Relaxed structures from a DFT study of W on Te's site in free-standing monolayer 2H-MoTe2

They can include metastable forms and reference structures, such as a clean host or a free molecule. Learned potentials proposed many of the starting structures, and made any amorphous part.

A slab (Mo36Te71W, charge -1, net moment 1 μB), relaxed in HSE06:
108
Lattice="21.0747 0 0 -10.5374 18.2512 0 0 0 20" pbc="T T F"
Te -1.796 5.275 8.078
Te -8.623 17.101 8.078
Te 17.512 2.015 8.238
Te 8.745 17.201 8.239
Te -0.116 1.961 8.296
Te 3.433 2.001 8.306
Te 6.992 2.025 8.334
Te 14.052 2.046 8.345
Te 1.693 5.015 8.307
Te 8.736 5.054 8.35
Te 12.26 5.063 8.326
Te 15.788 5.091 8.287
Te 3.493 8.085 8.334
Te 6.988 8.08 8.349
Te 10.501 8.091 8.332
Te 14.028 8.116 8.301
Te -3.53 8.198 8.259
Te 0.012 8.164 8.295
Te 8.758 11.128 8.326
Te 12.287 11.133 8.301
Te -5.249 11.165 8.286
Te -1.727 11.196 8.293
Te 1.781 11.175 8.329
Te -6.959 14.137 8.259
Te -3.461 14.2 8.293
Te 0.04 14.219 8.333
Te 7.041 14.188 8.345
Te 10.547 14.169 8.286
Te -5.217 17.222 8.296
Te -1.725 17.248 8.33
Te 5.281 17.244 8.331
Te 10.521 2.034 8.353
Te 5.202 5.031 8.362
Te 5.265 11.137 8.353
Te 3.542 14.21 8.35
Te 1.783 17.256 8.351
Mo -1.888 3.328 9.899
Mo -10.355 17.995 9.899
Mo -0.081 6.105 10.033
Mo -3.522 6.168 10.021
Mo -8.714 15.159 10.021
Mo -7.047 18.171 10.034
Mo 10.553 0.005 10.133
Mo 14.087 0.013 10.133
Mo 17.574 0.007 10.107
Mo 1.612 2.959 10.085
Mo 5.199 2.98 10.115
Mo 8.744 3.031 10.136
Mo 12.286 3.053 10.128
Mo 15.849 3.078 10.08
Mo 3.424 6.054 10.115
Mo 6.978 6.057 10.138
Mo 10.509 6.069 10.124
Mo 14.031 6.092 10.086
Mo 1.762 9.144 10.108
Mo 5.241 9.099 10.135
Mo 8.754 9.108 10.124
Mo 12.276 9.115 10.094
Mo -5.278 9.151 10.074
Mo -1.766 9.172 10.068
Mo -7.008 12.147 10.074
Mo 10.535 12.148 10.086
Mo -3.49 12.181 10.084
Mo 0.018 12.185 10.109
Mo 3.524 12.179 10.133
Mo 7.03 12.155 10.127
Mo -5.234 15.177 10.068
Mo -1.733 15.216 10.109
Mo 1.786 15.227 10.133
Mo 5.298 15.235 10.132
Mo 8.834 15.229 10.08
Mo -3.493 18.247 10.109
W -0.597 1.684 11.148
Te -1.793 5.14 11.848
Te 15.834 5.12 11.842
Te -0.026 8.114 11.844
Te 10.595 14.195 11.843
Te -8.739 17.171 11.848
Te -5.28 17.214 11.844
Te 3.354 1.937 11.861
Te 6.968 2.007 11.911
Te 10.528 2.035 11.915
Te 14.099 2.068 11.89
Te 17.678 2.076 11.88
Te 1.598 4.978 11.86
Te 5.18 5.019 11.895
Te 8.746 5.057 11.919
Te 12.293 5.082 11.901
Te -3.519 8.147 11.851
Te 3.465 8.074 11.911
Te 6.996 8.088 11.919
Te 10.526 8.105 11.898
Te 14.049 8.121 11.869
Te 5.27 11.142 11.914
Te 8.792 11.147 11.901
Te 12.301 11.148 11.869
Te -5.256 11.161 11.868
Te -1.75 11.168 11.881
Te 1.758 11.16 11.906
Te -6.998 14.173 11.851
Te -3.497 14.194 11.881
Te 0.017 14.206 11.903
Te 3.544 14.21 11.919
Te 7.084 14.217 11.89
Te -1.75 17.236 11.907
Te 1.785 17.258 11.919
Te 5.31 17.261 11.922
Te 8.881 17.314 11.88

A slab (Mo36Te71W, charge -2, net moment 2 μB), relaxed in r2SCAN+rVV10:
108
Lattice="21.2375 0 0 -10.6187 18.3922 0 0 0 20" pbc="T T F"
Te 1.803 5.327 8.057
Te 8.676 17.231 8.056
Te 3.571 2.032 8.248
Te -8.824 17.349 8.248
Te 0.107 1.981 8.28
Te 7.079 2.047 8.339
Te 14.184 2.039 8.333
Te 17.771 2.018 8.307
Te -1.712 5.057 8.307
Te 5.314 5.118 8.297
Te 8.874 5.098 8.331
Te -3.523 8.154 8.333
Te -0.014 8.232 8.294
Te 7.096 8.177 8.299
Te 10.65 8.156 8.336
Te 3.554 8.266 8.252
Te 8.855 11.223 8.299
Te 12.41 11.223 8.331
Te -1.789 11.261 8.327
Te 1.741 11.283 8.29
Te 5.288 11.251 8.287
Te 7.007 14.246 8.253
Te -7.083 14.303 8.339
Te -0.033 14.324 8.333
Te 3.487 14.307 8.29
Te 10.613 14.296 8.297
Te -5.289 17.358 8.311
Te 1.741 17.376 8.327
Te 5.252 17.353 8.294
Te 10.632 2.045 8.358
Te 12.429 5.093 8.354
Te 15.991 5.072 8.363
Te 14.191 8.146 8.354
Te -5.304 11.227 8.358
Te -3.555 14.31 8.35
Te -1.782 17.38 8.35
Mo 1.863 3.381 9.896
Mo 10.39 18.153 9.896
Mo 0.087 6.154 10.032
Mo 3.523 6.227 10.022
Mo 8.757 15.293 10.022
Mo 7.102 18.304 10.032
Mo 7.062 0 10.138
Mo -1.622 2.979 10.095
Mo 15.986 3.002 10.119
Mo 5.278 3.073 10.084
Mo 8.848 3.067 10.135
Mo 12.422 3.053 10.144
Mo -3.456 6.111 10.119
Mo 7.091 6.142 10.092
Mo 10.641 6.116 10.133
Mo 14.202 6.105 10.146
Mo -5.282 9.172 10.144
Mo -1.778 9.22 10.115
Mo 1.782 9.248 10.072
Mo 5.315 9.22 10.079
Mo 8.859 9.19 10.101
Mo 12.412 9.183 10.133
Mo 7.061 12.244 10.08
Mo 10.615 12.245 10.092
Mo -3.539 12.268 10.141
Mo -0.013 12.276 10.116
Mo 3.515 12.275 10.089
Mo 14.156 12.261 10.135
Mo -5.318 15.341 10.138
Mo -1.787 15.336 10.141
Mo 1.75 15.33 10.116
Mo 5.27 15.29 10.072
Mo 12.365 15.35 10.084
Mo -7.031 18.365 10.098
Mo -0.006 18.388 10.142
Mo 3.515 18.387 10.115
W 0.572 1.712 11.14
Te 5.265 5.146 11.839
Te 10.565 14.325 11.839
Te 10.624 2.047 11.927
Te 14.211 2.02 11.925
Te 17.855 1.955 11.867
Te 3.387 2.084 11.861
Te 7.028 2.068 11.908
Te -1.615 5.017 11.867
Te 8.839 5.117 11.912
Te 12.419 5.096 11.933
Te 16.018 5.056 11.905
Te 1.797 5.182 11.865
Te -3.493 8.14 11.925
Te 0.025 8.175 11.851
Te 3.542 8.211 11.865
Te 7.074 8.181 11.883
Te 10.624 8.171 11.91
Te 14.184 8.154 11.933
Te -5.31 11.233 11.927
Te -1.765 11.244 11.923
Te 5.296 11.247 11.878
Te 8.84 11.24 11.883
Te 12.376 11.244 11.912
Te 1.766 11.253 11.895
Te -7.126 14.337 11.908
Te -3.559 14.313 11.934
Te -0.01 14.31 11.919
Te 3.526 14.301 11.895
Te 7.048 14.284 11.865
Te 5.32 17.347 11.852
Te 8.798 17.309 11.865
Te -5.328 17.381 11.944
Te -1.787 17.383 11.934
Te 1.768 17.364 11.924
Te -8.961 17.483 11.862

A slab (Mo36Te71W, charge -2), relaxed in r2SCAN+rVV10:
108
Lattice="21.2375 0 0 -10.6187 18.3922 0 0 0 20" pbc="T T F"
Te 1.808 5.314 8.065
Te 8.679 17.226 8.055
Te 3.6 2.02 8.216
Te -8.81 17.347 8.237
Te 0.113 1.978 8.262
Te 14.191 2.039 8.34
Te 17.783 2.02 8.308
Te 7.079 2.053 8.346
Te -1.714 5.046 8.301
Te 5.328 5.123 8.284
Te 8.879 5.1 8.331
Te -3.522 8.146 8.342
Te -0.012 8.219 8.298
Te 7.099 8.18 8.303
Te 10.653 8.154 8.337
Te 3.556 8.257 8.255
Te 8.853 11.219 8.302
Te 12.409 11.22 8.333
Te -1.794 11.259 8.336
Te 1.739 11.279 8.295
Te 5.287 11.25 8.289
Te 7.012 14.246 8.259
Te -7.093 14.305 8.345
Te -0.037 14.323 8.34
Te 3.486 14.306 8.294
Te 10.613 14.284 8.283
Te -5.318 17.376 8.348
Te 1.739 17.377 8.336
Te 5.257 17.353 8.297
Te 10.634 2.044 8.362
Te 12.432 5.092 8.36
Te 15.993 5.069 8.368
Te 14.193 8.144 8.359
Te -5.306 11.226 8.362
Te -3.563 14.318 8.358
Te -1.792 17.38 8.355
Mo 1.908 3.326 9.878
Mo 10.421 18.15 9.884
Mo 0.072 6.134 10.033
Mo 3.543 6.213 10.021
Mo 8.779 15.284 10.023
Mo 7.108 18.311 10.032
Mo 3.518 0.031 10.13
Mo 7.058 0.008 10.145
Mo -1.603 2.977 10.093
Mo 15.999 3.001 10.126
Mo 5.261 3.088 10.075
Mo 8.853 3.074 10.139
Mo 12.425 3.051 10.15
Mo -3.449 6.097 10.126
Mo 7.093 6.141 10.092
Mo 10.643 6.119 10.137
Mo -5.282 9.171 10.15
Mo -1.774 9.212 10.12
Mo 1.784 9.239 10.074
Mo 5.314 9.219 10.082
Mo 8.866 9.187 10.105
Mo 12.411 9.18 10.137
Mo 7.06 12.239 10.083
Mo 10.613 12.247 10.093
Mo -3.546 12.271 10.148
Mo -0.015 12.273 10.122
Mo 3.515 12.272 10.093
Mo 14.151 12.257 10.139
Mo -5.333 15.343 10.146
Mo -1.79 15.338 10.149
Mo 1.75 15.328 10.122
Mo 5.271 15.289 10.075
Mo 12.338 15.357 10.074
Mo -0.014 18.389 10.148
Mo 3.521 18.385 10.12
Mo 14.205 6.104 10.153
W 0.666 1.652 11.116
Te 5.272 5.145 11.849
Te 1.805 5.151 11.838
Te 10.623 2.047 11.933
Te 14.218 2.019 11.93
Te 17.872 1.952 11.87
Te 3.387 2.08 11.941
Te 7.019 2.082 11.904
Te -1.609 5.004 11.878
Te 8.84 5.121 11.917
Te 12.42 5.096 11.938
Te 16.021 5.053 11.913
Te -3.491 8.133 11.929
Te 0.03 8.16 11.853
Te 3.543 8.199 11.865
Te 7.075 8.181 11.884
Te 10.627 8.169 11.919
Te 14.184 8.153 11.94
Te -5.314 11.235 11.933
Te -1.769 11.24 11.927
Te 1.766 11.248 11.899
Te 5.295 11.245 11.883
Te 8.841 11.239 11.886
Te 12.372 11.242 11.915
Te -7.148 14.342 11.905
Te -3.568 14.317 11.942
Te -0.011 14.308 11.925
Te 3.527 14.299 11.9
Te 7.056 14.285 11.862
Te 10.566 14.321 11.853
Te 5.329 17.347 11.854
Te 8.816 17.312 11.852
Te -5.347 17.394 11.929
Te -1.794 17.385 11.945
Te 1.767 17.365 11.926
Te -8.96 17.498 11.931

A slab (Mo36Te71W, charge -2, net moment 2 μB), relaxed in HSE06:
108
Lattice="21.0747 0 0 -10.5374 18.2512 0 0 0 20" pbc="T T F"
Te 1.789 5.29 8.059
Te 8.607 17.099 8.059
Te 0.099 1.97 8.291
Te 3.537 2.013 8.263
Te 7.023 2.029 8.337
Te 10.55 2.03 8.35
Te 14.074 2.024 8.325
Te 17.627 2.002 8.296
Te -1.701 5.026 8.296
Te 5.273 5.078 8.295
Te 8.805 5.058 8.325
Te 12.332 5.056 8.343
Te -3.497 8.092 8.325
Te 7.042 8.114 8.294
Te 10.568 8.094 8.329
Te 14.081 8.085 8.343
Te -0.013 8.171 8.289
Te 3.528 8.202 8.251
Te -5.264 11.141 8.35
Te 8.788 11.137 8.294
Te 12.316 11.139 8.325
Te -1.774 11.174 8.319
Te 1.73 11.196 8.283
Te 5.249 11.165 8.283
Te 6.954 14.136 8.251
Te -7.027 14.196 8.337
Te -3.523 14.198 8.343
Te -0.029 14.212 8.325
Te 3.463 14.197 8.283
Te 10.532 14.188 8.295
Te -8.755 17.223 8.262
Te -5.237 17.219 8.299
Te -1.764 17.246 8.343
Te 1.729 17.243 8.319
Te 5.211 17.219 8.289
Te 15.866 5.035 8.356
Mo 1.836 3.365 9.899
Mo 10.298 18.019 9.898
Mo 0.082 6.115 10.023
Mo 3.501 6.18 10.016
Mo 8.691 15.171 10.015
Mo 7.039 18.165 10.023
Mo -1.632 2.97 10.074
Mo 8.783 3.043 10.122
Mo 12.327 3.033 10.128
Mo 15.862 2.981 10.105
Mo 5.242 3.056 10.078
Mo -3.432 6.066 10.105
Mo 7.037 6.095 10.081
Mo 10.56 6.069 10.118
Mo 14.089 6.061 10.13
Mo -5.244 9.102 10.128
Mo 5.276 9.15 10.068
Mo 8.791 9.12 10.088
Mo 12.318 9.113 10.118
Mo -1.765 9.15 10.1
Mo 1.769 9.179 10.06
Mo 7.008 12.149 10.068
Mo -7.025 12.166 10.122
Mo -3.51 12.172 10.126
Mo -0.011 12.18 10.102
Mo 3.489 12.181 10.077
Mo 10.534 12.151 10.081
Mo -5.267 15.22 10.127
Mo -1.769 15.217 10.127
Mo 1.74 15.212 10.102
Mo 5.229 15.172 10.06
Mo 12.269 15.226 10.078
Mo -6.945 18.205 10.097
Mo -3.521 18.245 10.127
Mo -0.002 18.247 10.126
Mo 3.486 18.247 10.1
W 0.563 1.702 11.146
Te 17.71 1.941 11.848
Te 3.37 2.067 11.847
Te -1.607 4.985 11.848
Te 5.228 5.109 11.826
Te 0.023 8.118 11.833
Te 3.516 8.151 11.847
Te 6.992 14.173 11.847
Te 10.483 14.211 11.825
Te 5.275 17.214 11.833
Te -8.886 17.342 11.848
Te 6.979 2.049 11.889
Te 10.545 2.031 11.905
Te 14.1 2.006 11.903
Te 15.891 5.021 11.882
Te 8.773 5.078 11.892
Te 12.323 5.059 11.911
Te 1.783 5.157 11.854
Te -3.468 8.079 11.903
Te 7.022 8.119 11.864
Te 10.543 8.108 11.888
Te 14.074 8.092 11.911
Te -5.267 11.145 11.905
Te -1.75 11.157 11.902
Te 1.753 11.167 11.875
Te 5.256 11.161 11.859
Te 8.773 11.153 11.864
Te 12.283 11.156 11.892
Te -7.066 14.224 11.889
Te -3.525 14.198 11.914
Te -0.006 14.199 11.896
Te 3.499 14.191 11.875
Te -5.266 17.235 11.941
Te -1.764 17.247 11.914
Te 1.756 17.231 11.902
Te 8.719 17.171 11.854

A slab (Mo36Te71W, charge -2), relaxed in HSE06:
108
Lattice="21.0747 0 0 -10.5374 18.2512 0 0 0 20" pbc="T T F"
Te 1.789 5.291 8.045
Te 8.605 17.098 8.044
Te 0.089 1.977 8.276
Te 3.515 2.011 8.277
Te 7.012 2.03 8.335
Te 10.548 2.03 8.336
Te 14.072 2.024 8.318
Te 17.624 1.994 8.29
Te -1.696 5.033 8.291
Te 15.868 5.034 8.344
Te 5.276 5.077 8.275
Te 8.804 5.057 8.318
Te 12.332 5.056 8.336
Te -3.497 8.094 8.318
Te 7.044 8.113 8.287
Te 10.569 8.093 8.317
Te 14.082 8.085 8.336
Te -0.013 8.179 8.272
Te 3.529 8.194 8.251
Te -5.265 11.143 8.336
Te 8.789 11.137 8.287
Te 12.316 11.14 8.318
Te -1.773 11.176 8.31
Te 1.733 11.196 8.275
Te 5.251 11.164 8.269
Te 6.961 14.139 8.25
Te -7.033 14.205 8.335
Te -3.524 14.196 8.336
Te -0.029 14.212 8.313
Te 3.464 14.195 8.276
Te 10.535 14.186 8.275
Te -8.764 17.244 8.275
Te -5.221 17.21 8.267
Te -1.763 17.247 8.336
Te 1.728 17.241 8.31
Te 5.204 17.215 8.272
Mo 1.801 3.383 9.898
Mo 10.266 18.041 9.896
Mo 0.091 6.135 10.013
Mo 3.513 6.161 10.008
Mo 8.714 15.17 10.008
Mo 7.027 18.148 10.013
Mo 10.537 0 10.117
Mo -1.633 2.969 10.064
Mo 8.784 3.039 10.113
Mo 12.321 3.031 10.119
Mo 15.86 2.982 10.096
Mo 5.233 3.074 10.071
Mo -3.434 6.067 10.096
Mo 7.031 6.091 10.073
Mo 10.561 6.072 10.109
Mo 14.092 6.059 10.121
Mo -5.245 9.108 10.118
Mo 8.797 9.116 10.08
Mo 12.315 9.112 10.108
Mo -1.76 9.152 10.09
Mo 1.762 9.179 10.052
Mo 5.28 9.154 10.06
Mo 7.006 12.143 10.059
Mo -7.021 12.166 10.112
Mo -3.513 12.168 10.117
Mo -0.009 12.184 10.092
Mo 3.494 12.178 10.068
Mo 10.534 12.159 10.073
Mo -5.266 15.231 10.117
Mo -1.766 15.215 10.117
Mo 1.737 15.21 10.092
Mo 5.226 15.178 10.051
Mo 12.249 15.225 10.071
Mo -6.9 18.179 10.088
Mo -3.53 18.239 10.117
Mo 3.488 18.242 10.09
W 0.528 1.721 11.149
Te 17.706 1.933 11.835
Te 3.359 2.064 11.822
Te -1.602 4.993 11.834
Te 5.231 5.11 11.831
Te 0.023 8.126 11.831
Te 3.517 8.146 11.83
Te 6.997 14.174 11.83
Te 10.484 14.208 11.83
Te 5.268 17.21 11.831
Te -8.889 17.352 11.823
Te 6.971 2.049 11.874
Te 10.543 2.03 11.899
Te 14.098 2.005 11.891
Te 15.892 5.02 11.875
Te 8.773 5.076 11.88
Te 12.324 5.058 11.9
Te 1.781 5.165 11.856
Te -3.468 8.081 11.891
Te 7.023 8.119 11.854
Te 10.545 8.107 11.883
Te 14.075 8.092 11.9
Te -5.268 11.147 11.899
Te -1.75 11.159 11.892
Te 1.755 11.168 11.865
Te 5.257 11.16 11.855
Te 8.774 11.152 11.854
Te 12.284 11.157 11.88
Te -7.07 14.231 11.873
Te -3.525 14.196 11.901
Te -0.006 14.199 11.89
Te 3.499 14.189 11.865
Te -1.763 17.248 11.901
Te 1.755 17.229 11.892
Te 8.711 17.168 11.855
Te -5.25 17.226 11.956

A slab (Mo36Te71W, charge +2), relaxed in HSE06:
108
Lattice="21.0747 0 0 -10.5374 18.2512 0 0 0 20" pbc="T T F"
Te 3.569 2.008 8.132
Te 17.5 2.009 8.132
Te -1.773 5.128 8.133
Te 1.767 5.129 8.132
Te -8.74 17.194 8.133
Te 8.733 17.194 8.132
Te -0.003 2.027 8.324
Te 7.046 2.029 8.252
Te 10.534 2.028 8.298
Te 14.022 2.029 8.252
Te 5.269 5.07 8.291
Te 8.784 5.072 8.263
Te 12.284 5.072 8.263
Te 15.799 5.07 8.291
Te -3.53 8.129 8.252
Te -0.004 8.115 8.305
Te 3.523 8.13 8.252
Te 7.028 8.114 8.263
Te 10.534 8.11 8.293
Te 14.04 8.114 8.263
Te 8.778 11.144 8.263
Te 12.291 11.144 8.263
Te -5.273 11.151 8.298
Te -1.761 11.158 8.269
Te 1.754 11.158 8.268
Te 5.266 11.151 8.298
Te -7.018 14.172 8.252
Te -3.511 14.189 8.269
Te -0.004 14.194 8.304
Te 3.504 14.189 8.268
Te 7.012 14.171 8.251
Te 10.534 14.19 8.291
Te -5.267 17.233 8.305
Te -1.754 17.234 8.269
Te 1.747 17.233 8.268
Te 5.26 17.233 8.304
Mo 1.912 3.132 9.934
Mo 19.158 3.131 9.936
Mo 10.535 18.068 9.936
Mo 3.417 0.052 10.009
Mo 17.651 0.051 10.008
Mo 5.247 2.987 10.032
Mo 15.82 2.987 10.032
Mo -0.003 5.975 10.009
Mo -3.461 6.093 10.032
Mo 3.454 6.093 10.032
Mo 8.74 15.249 10.031
Mo -8.747 15.25 10.032
Mo 7.044 0.025 10.059
Mo 14.023 0.025 10.059
Mo 8.758 3.057 10.066
Mo 12.31 3.057 10.066
Mo 7.044 6.095 10.058
Mo 10.534 6.065 10.067
Mo 14.024 6.095 10.058
Mo -1.794 9.13 10.059
Mo 1.788 9.13 10.059
Mo 5.27 9.098 10.066
Mo 8.763 9.132 10.067
Mo 12.305 9.132 10.067
Mo 15.798 9.098 10.067
Mo -0.003 12.139 10.072
Mo 10.534 12.14 10.058
Mo -3.5 12.175 10.072
Mo 3.493 12.175 10.071
Mo 7.046 12.175 10.066
Mo 14.022 12.175 10.067
Mo -5.284 15.174 10.06
Mo -1.783 15.221 10.072
Mo 1.776 15.221 10.072
Mo 5.277 15.174 10.059
Mo -0.004 18.231 10.071
W -0.001 2.028 11.085
Te 3.464 2.022 11.843
Te 10.534 2.032 11.84
Te 17.603 2.022 11.842
Te -1.733 5.031 11.843
Te 1.727 5.031 11.843
Te 5.251 5.06 11.793
Te 15.817 5.06 11.793
Te -0.003 8.066 11.787
Te 10.534 8.11 11.843
Te -5.277 11.149 11.84
Te 5.271 11.149 11.839
Te -0.003 14.194 11.841
Te 10.534 14.21 11.793
Te -8.803 17.276 11.843
Te -5.31 17.257 11.787
Te 5.302 17.257 11.786
Te 8.796 17.276 11.842
Te 7.008 2.034 11.858
Te 14.059 2.034 11.858
Te 8.776 5.073 11.866
Te 12.292 5.073 11.866
Te -3.516 8.094 11.858
Te 3.51 8.095 11.858
Te 7.025 8.106 11.866
Te 14.043 8.106 11.866
Te -1.761 11.143 11.868
Te 1.755 11.143 11.868
Te 8.783 11.151 11.866
Te 12.285 11.151 11.866
Te -7.042 14.201 11.858
Te -3.524 14.197 11.868
Te 3.517 14.196 11.868
Te 7.035 14.201 11.858
Te -1.766 17.241 11.868
Te 1.759 17.241 11.868

A slab (Mo36Te71W, charge +1, net moment 1 μB), relaxed in HSE06:
108
Lattice="21.0747 0 0 -10.5374 18.2512 0 0 0 20" pbc="T T F"
Te 1.788 5.255 8.086
Te 8.626 17.114 8.077
Te 3.607 2.004 8.156
Te 3.534 8.193 8.245
Te 6.962 14.134 8.244
Te -8.714 17.178 8.161
Te 7.041 2.049 8.33
Te 10.557 2.035 8.349
Te 14.074 2.035 8.334
Te 17.617 2.024 8.29
Te -1.725 5.02 8.292
Te 5.294 5.091 8.285
Te 8.819 5.065 8.313
Te 12.329 5.061 8.341
Te -3.506 8.086 8.335
Te -0.016 8.145 8.309
Te 7.051 8.115 8.29
Te 10.571 8.093 8.325
Te 14.076 8.088 8.341
Te -5.266 11.135 8.349
Te 8.792 11.131 8.289
Te 12.317 11.126 8.314
Te -1.779 11.165 8.326
Te 1.73 11.184 8.291
Te 5.254 11.16 8.283
Te -7.038 14.176 8.33
Te -3.534 14.199 8.34
Te -0.031 14.212 8.333
Te 3.47 14.199 8.29
Te 10.531 14.167 8.283
Te -5.259 17.234 8.319
Te 1.733 17.249 8.325
Te 5.226 17.232 8.306
Te -1.769 17.252 8.338
Te 0.106 1.965 8.351
Te 15.845 5.048 8.353
Mo 1.977 3.277 9.866
Mo 10.425 17.94 9.86
Mo 0.045 6.054 10.039
Mo 3.515 6.162 10.014
Mo 8.711 15.169 10.011
Mo 7.066 18.224 10.035
Mo 3.482 0.03 10.054
Mo 6.999 0.02 10.117
Mo 10.527 0.003 10.13
Mo 14.035 0.005 10.11
Mo -1.663 2.985 10.111
Mo 12.326 3.042 10.134
Mo 15.87 3.004 10.116
Mo 5.22 3.052 10.067
Mo 8.788 3.059 10.123
Mo -3.447 6.046 10.117
Mo 7.052 6.09 10.079
Mo 10.56 6.071 10.12
Mo 14.08 6.067 10.136
Mo -5.253 9.099 10.135
Mo -1.767 9.133 10.111
Mo 5.279 9.137 10.068
Mo 8.796 9.118 10.089
Mo 12.316 9.114 10.12
Mo 1.779 9.152 10.067
Mo 10.545 12.145 10.079
Mo -3.522 12.175 10.13
Mo -0.015 12.171 10.108
Mo 3.495 12.176 10.08
Mo 7.019 12.151 10.067
Mo 14.039 12.157 10.123
Mo -5.302 15.226 10.118
Mo -1.786 15.227 10.127
Mo 1.744 15.219 10.107
Mo 5.254 15.175 10.065
Mo 12.257 15.252 10.066
W 0.481 1.746 11.078
Te 1.8 5.109 11.824
Te 5.247 5.11 11.822
Te 0.026 8.096 11.838
Te 10.489 14.199 11.821
Te 5.291 17.22 11.837
Te 8.761 17.178 11.823
Te 10.545 2.036 11.912
Te 14.096 2.016 11.912
Te 17.68 1.959 11.888
Te 3.397 2.051 11.865
Te 6.983 2.066 11.884
Te -1.639 4.996 11.89
Te 15.863 5.036 11.905
Te 8.783 5.084 11.904
Te 12.316 5.065 11.923
Te -3.48 8.077 11.913
Te 3.526 8.137 11.855
Te 7.03 8.118 11.868
Te 10.544 8.109 11.896
Te 14.065 8.096 11.923
Te -5.273 11.144 11.913
Te 8.778 11.148 11.867
Te 12.282 11.148 11.904
Te -1.758 11.154 11.909
Te 1.756 11.157 11.879
Te 5.264 11.155 11.86
Te -7.082 14.219 11.884
Te -3.544 14.21 11.914
Te -0.013 14.202 11.896
Te 3.507 14.192 11.879
Te 7.008 14.17 11.853
Te 1.754 17.237 11.909
Te -8.862 17.342 11.856
Te -5.319 17.269 11.884
Te -1.783 17.257 11.914

A slab (Mo36Te71W, charge +1, net moment 1 μB), relaxed in HSE06:
108
Lattice="21.0747 0 0 -10.5374 18.2512 0 0 0 20" pbc="T T F"
Te 3.562 2.01 8.14
Te 17.512 2.009 8.139
Te -1.766 5.122 8.137
Te 1.766 5.12 8.138
Te -8.743 17.204 8.141
Te 8.743 17.203 8.14
Te -0.001 2.03 8.258
Te 7.044 2.028 8.255
Te 10.537 2.028 8.295
Te 14.03 2.028 8.254
Te 5.266 5.069 8.288
Te 8.785 5.072 8.267
Te 12.289 5.072 8.267
Te 15.808 5.068 8.287
Te -3.523 8.127 8.254
Te 0 8.116 8.296
Te 3.523 8.127 8.255
Te 7.029 8.114 8.267
Te 10.537 8.112 8.293
Te 14.046 8.114 8.267
Te 8.781 11.149 8.268
Te 12.293 11.149 8.268
Te -5.27 11.154 8.296
Te -1.757 11.159 8.269
Te 1.757 11.159 8.269
Te 5.269 11.153 8.296
Te -7.017 14.179 8.256
Te -3.508 14.192 8.27
Te 0 14.195 8.299
Te 3.508 14.192 8.269
Te 7.017 14.179 8.256
Te 10.537 14.198 8.289
Te -5.264 17.234 8.295
Te -1.751 17.234 8.269
Te 1.75 17.234 8.269
Te 5.264 17.234 8.295
Mo 1.878 3.113 9.935
Mo 19.193 3.115 9.933
Mo 10.536 18.114 9.938
Mo 3.435 0.044 10.005
Mo 17.642 0.044 10.004
Mo 5.249 2.993 10.03
Mo 15.825 2.992 10.029
Mo 0 5.991 10.004
Mo -3.459 6.091 10.03
Mo 3.458 6.09 10.031
Mo -8.749 15.252 10.032
Mo 8.749 15.252 10.032
Mo 7.044 0.021 10.057
Mo 14.03 0.021 10.056
Mo 8.763 3.054 10.065
Mo 12.311 3.054 10.065
Mo 7.04 6.093 10.058
Mo 10.537 6.068 10.067
Mo 14.034 6.093 10.057
Mo -1.785 9.131 10.056
Mo 1.785 9.131 10.057
Mo 5.271 9.103 10.066
Mo 8.768 9.133 10.068
Mo 12.307 9.133 10.067
Mo 15.804 9.104 10.065
Mo 0 12.146 10.07
Mo 10.537 12.149 10.059
Mo -3.498 12.176 10.07
Mo 3.498 12.176 10.07
Mo 7.045 12.176 10.066
Mo 14.03 12.177 10.066
Mo -5.277 15.182 10.057
Mo -1.775 15.22 10.07
Mo 1.774 15.22 10.07
Mo 5.277 15.182 10.057
Mo 0 18.234 10.069
W -0.003 2.033 11.205
Te 3.458 2.023 11.833
Te 10.537 2.032 11.839
Te 17.617 2.024 11.832
Te -1.725 5.023 11.835
Te 1.723 5.022 11.837
Te 5.247 5.057 11.797
Te 15.828 5.057 11.795
Te 0 8.066 11.788
Te 10.537 8.111 11.844
Te -5.272 11.151 11.84
Te 5.272 11.151 11.84
Te 0 14.195 11.842
Te 10.537 14.22 11.798
Te -8.805 17.288 11.835
Te -5.307 17.26 11.789
Te 5.307 17.26 11.788
Te 8.806 17.289 11.837
Te 7.006 2.033 11.852
Te 14.068 2.034 11.852
Te 8.776 5.072 11.861
Te 12.299 5.072 11.861
Te -3.508 8.092 11.852
Te 3.508 8.092 11.853
Te 7.024 8.106 11.862
Te 14.05 8.106 11.861
Te -1.757 11.144 11.863
Te 1.756 11.144 11.863
Te 8.785 11.156 11.863
Te 12.289 11.156 11.862
Te -7.04 14.209 11.853
Te -3.521 14.199 11.863
Te 3.52 14.199 11.863
Te 7.039 14.209 11.853
Te -1.764 17.242 11.863
Te 1.764 17.242 11.863
